Computed values

formula  space group  method  distance to the next valence band [eV]
C18H26F12HgN2P2S2  P-1  r2SCAN+rVV10  0.16
SnCs2Te3O12  R-3m, no. 166  r²SCAN  0.00
PrSBr  P2_1/c, no. 14  r2SCAN+rVV10  0.00
AuKI4  P2_1/c, no. 14  r2SCAN+rVV10  0.11